DFT results

Crystal, System, Functional, Remark, Result
gaseous i-Si4H10, name: isotetrasilane, CCSD(T)//ωB97X-D3(BJ), -, vertical ionization energy 9.93 eV; adiabatic IP 9.03 eV
a shorted capacitor of tetragonal (P4mm) BaTiO3 (001) between Al(001) electrodes, "16 cation planes thick, ending in TiO2 below and BaO above, fcc Al strained to fit the film, abrupt single-domain model, polarized toward the top interface, polarity named as it started", TASK on r2SCAN+rVV10 geometries, "the same calculation in HSE06 missed its lab check; the film lost most of its polarization as it relaxed; an electrode reconstructed; carriers spilled into the film in r2SCAN+rVV10, so barriers and fields reflect a pinned band edge, not the interface; rough, as the potential in the film isn't linear", electron injection barrier at the electrode from which the polarization points away -0.18 eV; n-type Schottky barrier with polarisation pointing towards the interface -0.57 eV; hole barrier Φ_h at the interface with negative bound polarization charge 2.73 eV; φ_Bp at the interface where P points from the film into the electrode 3.12 eV